First-principles data

one Ca atom on a free-standing trigonal-prismatic (1H) MoS2 monolayer lacking one S atom in the upper face and the S atom directly beneath it, at the saddle point for penetration through the sheet
functional: r2SCAN+rVV10
deformation energy of the sheet: 4.82 eV

one Y atom on a free-standing trigonal-prismatic (1H) NbS2 monolayer lacking one S atom in the upper face and the S atom directly beneath it, at the saddle point for penetration through the sheet
functional: rev-vdW-DF2
deformation energy of the sheet: 3.21 eV

one Ar atom on free-standing monolayer 1H-WS2 with two S vacancies, one in each face and as close as they can be, at the transition state for permeation
functional: r2SCAN+rVV10
remark: bonds of the sheet break open; new bonds form within the sheet; an electronic state is unsure
deformation energy of the sheet: 5.57 eV
net spin moment: 0.00 μB

one Sn atom on suspended single-layer 1H-MoSe2 with a vacancy cluster of one Mo plus three nearest-neighbour Se atoms, cut from the top face, at the saddle point for penetration through the sheet
functional: r2SCAN+rVV10
remark: the top is a crossing of two electronic states
deformation energy of the sheet: 1.64 eV

one Ti atom on a free-standing trigonal-prismatic (1H) MoS2 monolayer lacking one S atom in the upper face and the S atom directly beneath it, at the saddle point for penetration through the sheet
functional: r2SCAN+rVV10
deformation energy of the sheet: 3.91 eV

one Au atom on unsupported monolayer 1H-MoS2 with a 21.8° tilt boundary of pentagon-heptagon pairs, Mo-Mo bonded, at the saddle point for penetration through the sheet
functional: r2SCAN+rVV10
deformation energy of the sheet: 2.22 eV

one In atom on free-standing monolayer h-BN with a Stone-Wales defect, at the transition state for passing through
functional: r2SCAN+rVV10
remark: the atom heals the defect
deformation energy of the sheet: 5.63 eV

one Sn atom on free-standing pristine monolayer InSe, at the transition state for passing through
functional: r2SCAN+rVV10
deformation energy of the sheet: 4.17 eV

single Mo atom on freestanding 1H-MoS2 monolayer with two adjacent S vacancies in the top S layer, at the saddle point for penetration through the sheet
functional: r2SCAN+rVV10
deformation energy of the sheet: 4.33 eV

single Cr atom on freestanding monolayer 1H-MoS2 with a top-and-bottom S pair both substituted by O, at the saddle point for penetration through the sheet
functional: r2SCAN+rVV10
remark: the path crosses beside the opening
deformation energy of the sheet: 4.57 eV

one potassium atom on an unsupported, defect-free monolayer of 1H-WSe2, at the saddle point for penetration through the sheet
functional: r2SCAN+rVV10
deformation energy of the sheet: 6.94 eV

Mg adatom on a free-standing h-BN monolayer with a 21.8° 5-7 grain boundary with B-B bonds, at the saddle point for penetration through the sheet
functional: r2SCAN+rVV10
deformation energy of the sheet: 7.19 eV

one Mg atom on defect-free freestanding single-layer InSe, at the saddle point for penetration through the sheet
functional: r2SCAN+rVV10
deformation energy of the sheet: 1.92 eV

Pd adatom on a free-standing h-BN monolayer with a 21.8° 5-7 grain boundary with B-B bonds, at the saddle point for penetration through the sheet
functional: r2SCAN+rVV10
deformation energy of the sheet: 7.01 eV

one bismuth atom on an unsupported 1T-phase TiS2 monolayer with one sulfur vacancy on the upper side, at the saddle point for penetration through the sheet
functional: r2SCAN+rVV10
deformation energy of the sheet: 4.39 eV

one Y atom on a free-standing trigonal-prismatic (1H) WS2 monolayer lacking one S atom in the upper face and the S atom directly beneath it, at the saddle point for penetration through the sheet
functional: r2SCAN+rVV10
deformation energy of the sheet: 7.47 eV